According to r2SCAN with semicore states, a Ga atom (bonded to 4 O at 1.82 to 1.87 Å) (the lower in coupling of 2 such) in amorphous InGaZnO_x (In/Ga/Zn molar ratio 1/3/6) (defect-free, melt-quenched sample 8) (remark: such values missed their lab check; a learned potential made the glass) has a gallium-71 quadrupolar coupling C_Q of 11.3 MHz.
According to HSE06 on r2SCAN geometries, a Ga atom (bonded to 4 O; 3.72 Å from the defect) at an O vacancy (charge +2; the missing O was bonded to 3 Ga and 1 Zn; nearest metals Ga at 2.4 Å, Ga at 2.4 Å, Ga at 2.5 Å, Zn at 2.7 Å and Zn at 3.0 Å) in amorphous Ga-Zn oxide (Ga:Zn = 2:1) (remark: such values missed their lab check; a learned potential made the glass; includes a lasting rearrangement of the glass) has a gallium-71 quadrupolar coupling C_Q of -20.0 MHz.
According to HSE06 on r2SCAN geometries, a Ga atom (bonded to 4 O; 3.96 Å from the defect) at interstitial H (charge -1; as a hydroxyl; nearest metals Ga at 2.5 Å, In at 2.7 Å, In at 2.8 Å, In at 3.0 Å and Ga at 3.0 Å) in amorphous InGaZnO_x (In/Ga/Zn molar ratio 2/3/1) (remark: such values missed their lab check; a learned potential made the glass; it may ionize in a larger cell; metals trap two of the electrons, and in HSE06 such forms are almost never as stable as charge +1) has a gallium-71 quadrupolar coupling C_Q of 18.2 MHz.
According to r2SCAN with semicore states, a Ga atom (bonded to 5 O at 1.82 to 2.18 Å) in amorphous In-Ga-Zn oxide (In:Ga:Zn = 3:2:1) (defect-free, quenched sample 7) (remark: such values missed their lab check; a learned potential made the glass) has a gallium-71 quadrupolar coupling C_Q of -24.8 MHz.